Relaxed structures from a DFT study of interstitial H at the perfect screw dislocation in GaAs (F-43m)

They can include metastable forms and reference structures, such as a clean host or a free molecule. Learned potentials proposed many of the starting structures, and made any amorphous part.

The defect in the dipole's cell (As288Ga288H, charge +3), relaxed in r2SCAN:
577
Lattice="21.2493 -19.6576 2.0034 20.655 19.6576 -2.0062 0 0 16.0337" pbc="T T T"
Ga 30.106 10.236 -0.976
As 27.775 9.469 -0.758
Ga 13.835 6.885 -0.677
As 13.842 9.339 -0.748
As 25.462 6.189 -0.568
Ga 16.154 10.173 -0.6
Ga 23.12 10.261 -0.574
As 16.154 12.63 -0.564
Ga 25.428 13.56 -0.6
As 18.507 6.122 -0.509
Ga 20.815 6.964 -0.493
As 20.808 9.42 -0.536
As 23.113 12.719 -0.512
Ga 18.462 13.472 -0.478
Ga 18.533 3.669 -0.362
As 18.44 15.927 -0.327
Ga 20.739 16.782 -0.301
Ga 40.732 0.401 0.024
As 20.664 19.233 -0.03
Ga 5.79 0.484 0.107
As 25.7 -3.656 0.392
Ga 14.117 -2.955 0.385
As 5.689 2.924 0.386
Ga 35.993 3.612 0.428
Ga 28.02 -2.838 0.482
As 33.677 2.739 0.591
Ga 8.003 3.697 0.622
As 11.849 -3.881 0.693
As 8.009 6.163 0.736
As 30.405 -6.948 0.841
Ga 11.81 -6.296 0.773
Ga 31.29 6.958 0.901
As 10.336 9.399 0.984
As 31.29 9.414 0.979
As 9.457 -6.967 1.116
Ga 10.329 6.937 1.066
Ga 32.712 -6.15 1.199
As 28.943 6.25 1.214
Ga 12.665 10.17 1.208
As 32.695 -3.656 1.291
As 12.722 2.784 1.329
Ga 28.925 3.828 1.301
Ga 26.613 10.284 1.287
As 15.014 6.088 1.371
Ga 24.296 7.001 1.445
As 17.322 9.376 1.421
As 24.293 9.457 1.414
As 26.614 12.745 1.358
Ga 14.982 13.445 1.426
Ga 7.041 -2.766 1.521
Ga 15.024 3.63 1.52
As 21.986 6.158 1.519
Ga 17.326 6.919 1.472
Ga 19.633 10.214 1.469
As 19.624 12.671 1.521
Ga 21.933 13.513 1.515
As 4.739 -3.636 1.58
Ga 35.033 -2.928 1.583
H 30.349 0.353 1.602
As 26.646 2.92 1.576
As 10.708 -0.567 1.659
As 19.706 2.851 1.678
Ga 22.005 3.702 1.663
As 21.9 15.968 1.677
As 34.882 -0.482 1.907
Ga 12.94 0.369 1.918
Ga 26.605 0.468 1.89
As 17.499 -0.452 2.024
As 24.347 -0.395 1.981
Ga 2.285 0.439 2
Ga 19.789 0.403 1.972
Ga 37.217 0.375 2.007
As 6.958 -0.33 2.092
As 20.011 -16.806 2.296
Ga 22.312 -15.953 2.308
As 22.198 -3.688 2.292
Ga 17.566 -2.906 2.28
Ga 24.499 -2.839 2.332
As 19.923 -6.986 2.449
As 15.266 -3.751 2.406
As 37.172 2.814 2.388
Ga 4.535 3.731 2.407
As 22.287 -13.497 2.451
Ga 17.629 -12.743 2.495
Ga 24.598 -12.662 2.522
As 17.621 -10.283 2.549
Ga 19.935 -9.445 2.5
Ga 15.277 -6.206 2.544
Ga 22.233 -6.146 2.454
As 15.312 -13.582 2.591
As 24.595 -10.201 2.554
As 26.912 -6.904 2.612
As 29.267 -3.63 2.625
Ga 10.609 -2.912 2.612
Ga 26.908 -9.363 2.686
As 9.174 3.015 2.723
Ga 32.505 3.646 2.736
Ga 12.967 -9.476 2.76
As 12.967 -7.027 2.774
Ga 29.244 -6.109 2.792
As 32.479 6.107 2.833
Ga 30.111 10.251 3.035
Ga 9.074 0.61 3.066
As 11.521 6.107 3.136
As 33.92 -7.035 3.195
Ga 8.287 -6.097 3.184
Ga 11.521 3.64 3.232
Ga 29.954 0.676 3.314
As 30.137 3.061 3.266
Ga 13.838 6.914 3.334
Ga 27.777 7.016 3.272
As 13.831 9.375 3.263
As 27.782 9.469 3.263
As 8.311 -3.626 3.359
Ga 31.565 -2.94 3.371
As 25.463 6.194 3.444
Ga 16.15 10.186 3.408
Ga 23.117 10.253 3.434
As 16.144 12.643 3.444
Ga 25.424 13.551 3.401
As 18.499 6.111 3.498
Ga 20.809 6.956 3.514
As 20.805 9.413 3.471
As 23.111 12.71 3.493
Ga 18.455 13.48 3.532
As 36.222 -3.756 3.567
Ga 3.544 -2.833 3.641
As 16.213 2.809 3.582
Ga 18.521 3.655 3.648
Ga 25.475 3.742 3.575
Ga 38.523 -2.907 3.693
As 23.178 2.89 3.686
As 18.427 15.937 3.684
Ga 20.727 16.789 3.712
As 38.457 -0.455 3.947
As 27.836 -0.366 3.904
As 3.388 -0.393 3.989
As 20.959 -0.422 3.996
Ga 16.257 0.37 3.969
Ga 23.233 0.441 3.967
Ga 40.75 0.402 3.998
As 20.639 19.24 3.993
As 13.931 -0.482 4.068
Ga 5.654 0.441 4.07
Ga 33.923 0.39 4.065
As 23.483 -16.77 4.291
Ga 18.83 -15.999 4.329
As 18.736 -3.725 4.297
Ga 21.034 -2.874 4.269
Ga 18.76 -6.182 4.448
As 25.687 -3.643 4.401
Ga 14.073 -2.927 4.392
As 31.709 -0.6 4.399
As 5.71 2.909 4.396
As 18.804 -13.542 4.48
As 25.763 -13.472 4.533
Ga 21.115 -12.699 4.463
As 21.107 -10.239 4.506
Ga 23.421 -9.403 4.543
As 16.452 -7.02 4.533
As 23.411 -6.941 4.482
Ga 27.997 -2.814 4.482
Ga 35.997 3.639 4.456
Ga 14.152 -12.759 4.642
Ga 16.458 -9.476 4.57
Ga 25.725 -6.107 4.575
As 33.689 2.794 4.646
Ga 28.076 -12.654 4.703
As 14.146 -10.309 4.714
As 28.077 -10.201 4.711
As 11.74 -3.661 4.679
Ga 7.997 3.834 4.682
Ga 11.758 -6.146 4.773
As 7.987 6.256 4.76
Ga 30.403 -9.429 4.94
As 30.414 -6.973 4.857
Ga 31.287 6.946 4.906
As 10.339 9.41 4.995
As 31.288 9.405 4.982
As 9.449 -6.944 5.133
Ga 10.333 6.952 5.073
Ga 32.767 -6.311 5.2
As 28.959 6.183 5.24
As 32.813 -3.894 5.285
Ga 12.666 10.175 5.252
Ga 26.601 10.292 5.292
As 12.715 2.733 5.367
Ga 28.94 3.729 5.377
As 15.008 6.07 5.375
As 17.321 9.372 5.424
As 24.289 9.453 5.424
As 26.598 12.744 5.369
Ga 14.983 13.44 5.449
Ga 7.06 -2.808 5.495
Ga 15.021 3.606 5.535
As 21.981 6.158 5.527
Ga 17.322 6.913 5.48
Ga 24.29 6.996 5.456
Ga 19.633 10.214 5.475
As 19.628 12.673 5.524
Ga 21.939 13.518 5.52
As 4.745 -3.653 5.58
Ga 35.083 -2.959 5.59
As 26.634 2.928 5.592
Ga 9.038 0.558 5.672
As 19.705 2.851 5.682
Ga 22.004 3.704 5.669
As 21.912 15.976 5.677
As 35.152 -0.507 5.936
Ga 19.774 0.4 5.947
Ga 26.704 0.492 5.898
As 17.495 -0.461 5.97
As 6.83 -0.388 6.022
As 24.417 -0.383 5.993
Ga 2.278 0.439 6.045
Ga 37.393 0.378 6.019
Ga 12.843 0.328 6.133
As 20.01 -16.808 6.299
Ga 22.311 -15.96 6.311
As 22.206 -3.681 6.309
Ga 17.556 -2.91 6.273
As 15.258 -3.759 6.386
Ga 24.507 -2.828 6.354
As 37.201 2.811 6.391
Ga 4.532 3.73 6.389
As 22.289 -13.503 6.457
Ga 17.634 -12.732 6.508
Ga 24.599 -12.665 6.531
Ga 19.938 -9.439 6.512
As 19.928 -6.98 6.463
Ga 15.275 -6.214 6.539
Ga 22.238 -6.141 6.466
As 15.32 -13.564 6.614
As 17.626 -10.275 6.563
As 24.59 -10.208 6.561
As 26.9 -6.931 6.615
As 29.228 -3.665 6.607
Ga 12.962 -9.48 6.734
Ga 26.908 -9.39 6.689
As 12.957 -7.025 6.721
As 9.168 2.87 6.655
Ga 29.221 -6.126 6.79
Ga 10.607 -3.014 6.824
Ga 32.437 3.652 6.787
As 31.664 -0.614 6.949
As 32.462 6.112 6.85
Ga 30.106 10.238 7.042
As 10.691 -0.589 7.083
As 11.506 6.099 7.139
Ga 8.266 -6.105 7.205
Ga 31.571 -3.044 7.177
Ga 11.476 3.637 7.207
As 33.917 -7.03 7.268
As 30.128 2.874 7.334
Ga 13.836 6.884 7.34
Ga 27.766 7.031 7.254
As 13.843 9.337 7.269
As 27.773 9.475 7.258
As 8.268 -3.648 7.399
Ga 16.154 10.173 7.417
Ga 23.12 10.262 7.442
Ga 25.428 13.561 7.416
As 18.506 6.123 7.507
As 25.461 6.187 7.45
Ga 20.814 6.964 7.524
As 20.807 9.421 7.481
As 16.154 12.629 7.453
As 23.113 12.72 7.504
Ga 18.462 13.471 7.539
As 36.22 -3.763 7.604
Ga 3.56 -2.825 7.642
As 16.236 2.815 7.598
Ga 25.473 3.734 7.607
Ga 38.519 -2.911 7.717
As 23.17 2.89 7.693
Ga 18.532 3.67 7.655
As 18.441 15.927 7.691
Ga 20.74 16.782 7.716
Ga 33.826 0.332 7.861
As 38.46 -0.463 8.019
As 3.487 -0.38 8.002
As 20.925 -0.418 7.993
As 27.785 -0.39 7.968
Ga 16.421 0.379 7.971
Ga 23.215 0.44 7.95
Ga 40.738 0.401 8.039
As 20.666 19.233 7.987
As 14.182 -0.504 8.055
Ga 5.79 0.484 8.124
As 23.476 -16.767 8.302
Ga 18.843 -15.988 8.338
As 18.719 -3.719 8.302
Ga 21.018 -2.87 8.273
Ga 29.989 0.563 8.317
As 25.698 -3.657 8.411
Ga 14.117 -2.955 8.401
As 5.689 2.924 8.403
Ga 35.987 3.612 8.447
As 18.812 -13.536 8.487
As 25.766 -13.471 8.544
Ga 21.121 -12.697 8.469
As 21.11 -10.24 8.514
As 16.439 -7.013 8.543
As 23.412 -6.946 8.492
Ga 18.75 -6.178 8.456
Ga 28.009 -2.814 8.499
Ga 16.448 -9.471 8.58
Ga 23.422 -9.404 8.552
Ga 25.725 -6.114 8.581
As 33.678 2.735 8.617
Ga 8.003 3.697 8.639
Ga 14.136 -12.743 8.656
Ga 28.072 -12.633 8.748
As 14.126 -10.282 8.723
As 28.078 -10.182 8.736
As 11.849 -3.88 8.709
Ga 11.81 -6.296 8.79
As 8.009 6.163 8.753
As 30.407 -6.952 8.861
Ga 31.287 6.964 8.919
Ga 30.41 -9.417 8.953
As 10.336 9.397 9.002
As 31.291 9.418 8.996
As 9.457 -6.965 9.133
Ga 10.329 6.936 9.083
Ga 32.717 -6.164 9.219
As 28.94 6.259 9.23
Ga 12.667 10.164 9.228
As 32.709 -3.68 9.315
As 12.722 2.783 9.347
Ga 28.95 3.838 9.308
Ga 26.611 10.288 9.303
As 15.014 6.088 9.388
As 17.322 9.376 9.438
As 24.293 9.459 9.431
As 26.613 12.748 9.374
Ga 14.983 13.442 9.444
Ga 7.04 -2.765 9.538
Ga 15.024 3.63 9.537
As 21.986 6.158 9.536
Ga 17.326 6.919 9.489
Ga 24.295 7.003 9.461
Ga 19.633 10.214 9.486
As 19.624 12.671 9.539
Ga 21.932 13.514 9.532
As 4.739 -3.636 9.597
Ga 35.041 -2.933 9.599
As 26.663 2.909 9.593
As 10.708 -0.567 9.676
As 19.704 2.851 9.695
Ga 22.003 3.702 9.68
As 21.9 15.968 9.695
As 34.909 -0.486 9.916
Ga 12.941 0.369 9.935
Ga 26.605 0.441 9.917
As 17.496 -0.452 10.041
As 24.339 -0.394 10
Ga 2.286 0.439 10.017
Ga 19.785 0.403 9.989
Ga 37.233 0.375 10.02
As 6.957 -0.33 10.109
As 20.012 -16.806 10.312
Ga 22.313 -15.952 10.325
As 22.194 -3.69 10.309
Ga 17.565 -2.906 10.297
Ga 24.493 -2.837 10.348
As 15.265 -3.75 10.423
As 37.177 2.815 10.402
Ga 4.536 3.731 10.424
As 22.287 -13.497 10.468
Ga 17.629 -12.743 10.513
Ga 24.598 -12.662 10.539
Ga 19.934 -9.446 10.517
As 19.922 -6.986 10.466
Ga 22.231 -6.147 10.471
As 15.313 -13.582 10.61
As 17.621 -10.284 10.566
As 24.595 -10.201 10.571
As 26.912 -6.905 10.628
Ga 15.278 -6.205 10.561
As 29.268 -3.629 10.631
Ga 10.609 -2.911 10.629
Ga 26.908 -9.363 10.703
As 9.174 3.015 10.74
Ga 32.482 3.648 10.749
Ga 12.967 -9.474 10.777
As 12.967 -7.025 10.791
Ga 29.242 -6.102 10.806
As 32.479 6.109 10.847
Ga 30.024 0.615 10.92
Ga 9.074 0.61 11.083
Ga 30.111 10.255 11.052
As 33.923 -7.042 11.216
Ga 8.287 -6.096 11.2
Ga 11.521 3.639 11.249
As 11.521 6.106 11.153
As 30.132 3.017 11.264
Ga 27.775 7.023 11.282
As 13.831 9.374 11.283
As 27.78 9.475 11.279
As 8.311 -3.625 11.376
Ga 31.571 -2.934 11.371
Ga 13.838 6.913 11.353
Ga 16.15 10.185 11.426
Ga 25.424 13.551 11.418
As 18.499 6.111 11.515
As 25.463 6.194 11.458
Ga 20.809 6.957 11.531
As 20.805 9.413 11.489
Ga 23.117 10.254 11.451
As 16.144 12.642 11.463
As 23.111 12.711 11.51
Ga 18.455 13.48 11.55
As 36.225 -3.76 11.585
As 16.212 2.809 11.599
Ga 25.479 3.741 11.573
Ga 38.525 -2.909 11.711
Ga 3.544 -2.833 11.659
As 23.18 2.892 11.7
Ga 18.52 3.655 11.665
As 18.427 15.937 11.703
Ga 20.727 16.789 11.73
As 27.913 -0.334 11.896
As 38.463 -0.456 11.965
As 3.387 -0.393 12.007
As 20.953 -0.422 12.014
Ga 16.256 0.37 11.987
Ga 23.225 0.442 11.98
Ga 40.753 0.402 12.016
As 20.638 19.24 12.013
As 13.931 -0.481 12.086
Ga 5.654 0.441 12.087
Ga 33.928 0.373 12.057
As 23.483 -16.77 12.307
Ga 18.832 -15.998 12.345
As 18.735 -3.725 12.314
Ga 21.033 -2.874 12.285
As 31.693 -0.573 12.287
As 25.691 -3.638 12.41
Ga 14.073 -2.926 12.409
As 5.71 2.91 12.413
As 18.805 -13.541 12.496
As 25.763 -13.472 12.55
Ga 21.117 -12.698 12.48
As 21.108 -10.238 12.523
As 23.412 -6.939 12.498
Ga 18.76 -6.182 12.465
Ga 27.99 -2.772 12.465
Ga 36 3.64 12.468
Ga 16.458 -9.475 12.587
Ga 23.421 -9.401 12.559
As 16.452 -7.019 12.55
Ga 25.726 -6.102 12.588
As 33.695 2.786 12.641
Ga 14.15 -12.758 12.658
Ga 28.076 -12.654 12.72
As 14.147 -10.307 12.731
As 28.077 -10.201 12.727
As 11.741 -3.66 12.696
Ga 7.997 3.835 12.699
Ga 11.758 -6.144 12.79
As 7.987 6.257 12.776
As 30.413 -6.972 12.87
Ga 31.286 6.949 12.914
Ga 30.403 -9.428 12.956
As 10.339 9.411 13.012
As 31.288 9.406 12.998
As 9.449 -6.941 13.15
Ga 10.333 6.953 13.089
Ga 32.765 -6.31 13.215
As 28.959 6.185 13.246
As 32.809 -3.893 13.293
Ga 28.937 3.731 13.333
Ga 12.665 10.178 13.27
Ga 26.601 10.291 13.31
As 12.715 2.733 13.385
As 15.009 6.07 13.393
As 17.321 9.372 13.441
As 24.289 9.453 13.44
As 26.598 12.743 13.387
Ga 7.06 -2.808 13.512
As 21.982 6.158 13.543
Ga 17.322 6.912 13.497
Ga 24.291 6.997 13.469
Ga 19.634 10.214 13.492
As 19.629 12.672 13.542
Ga 14.981 13.441 13.467
Ga 21.939 13.517 13.537
As 4.745 -3.653 13.597
Ga 35.079 -2.963 13.606
As 26.635 2.932 13.596
Ga 15.021 3.606 13.553
Ga 9.038 0.558 13.689
As 19.705 2.851 13.699
Ga 22.004 3.705 13.682
As 21.912 15.975 13.695
As 35.151 -0.509 13.943
Ga 26.71 0.491 13.852
As 17.495 -0.46 13.988
As 6.83 -0.387 14.039
As 24.423 -0.381 13.998
Ga 19.774 0.401 13.966
Ga 37.393 0.377 14.034
Ga 2.277 0.439 14.064
Ga 12.843 0.328 14.151
As 20.012 -16.808 14.315
Ga 22.312 -15.96 14.328
As 22.209 -3.68 14.325
Ga 17.556 -2.91 14.291
As 15.259 -3.759 14.403
Ga 24.511 -2.827 14.361
As 37.202 2.811 14.404
Ga 4.532 3.73 14.407
As 22.29 -13.503 14.474
Ga 17.636 -12.731 14.523
Ga 24.6 -12.664 14.548
Ga 19.939 -9.438 14.528
As 19.929 -6.979 14.479
Ga 22.24 -6.14 14.482
As 15.322 -13.564 14.629
As 17.627 -10.274 14.579
As 24.591 -10.207 14.578
As 26.9 -6.929 14.629
Ga 15.275 -6.214 14.556
As 29.219 -3.662 14.604
Ga 12.962 -9.478 14.75
Ga 26.908 -9.389 14.704
As 12.958 -7.024 14.738
As 9.168 2.87 14.672
Ga 29.22 -6.124 14.803
Ga 10.607 -3.014 14.842
As 31.697 -0.618 14.835
Ga 32.48 3.658 14.767
As 32.464 6.115 14.859
As 10.691 -0.589 15.1
Ga 8.266 -6.105 15.222
Ga 31.552 -3.043 15.172
Ga 11.475 3.638 15.224
As 11.505 6.1 15.155
As 33.914 -7.025 15.285
As 30.132 2.954 15.327
Ga 27.77 7.024 15.266
As 8.268 -3.648 15.416
As 36.215 -3.762 15.623
As 16.237 2.814 15.615
Ga 25.469 3.737 15.605
Ga 38.515 -2.911 15.735
Ga 3.56 -2.825 15.66
As 23.171 2.89 15.707
Ga 33.832 0.342 15.863
Ga 29.906 0.605 15.923
As 38.451 -0.463 16.04
As 3.487 -0.38 16.019
As 20.931 -0.418 16.009
As 27.744 -0.412 15.966
Ga 16.421 0.379 15.989
Ga 23.223 0.44 15.96
As 14.182 -0.504 16.072
As 23.476 -16.767 16.32
As 18.722 -3.718 16.319
Ga 21.022 -2.869 16.29
Ga 18.844 -15.988 16.354
As 18.813 -13.535 16.503
Ga 21.122 -12.696 16.485
As 21.111 -10.239 16.531
As 23.413 -6.945 16.509
Ga 18.751 -6.177 16.472
As 25.766 -13.47 16.561
Ga 16.449 -9.471 16.596
Ga 23.423 -9.403 16.569
As 16.44 -7.012 16.56
Ga 25.727 -6.115 16.597
Ga 14.139 -12.741 16.669
As 14.127 -10.28 16.739
Ga 28.073 -12.632 16.764
As 28.078 -10.181 16.752
Ga 30.411 -9.415 16.969
